Simulation summary

ZrTaNbN (P4mm, tetragonal) (m/n superlattice, m = 1, n = 1) was studied in PET-OMat-S (machine-learned potential), where its bulk modulus equals 188 GPa.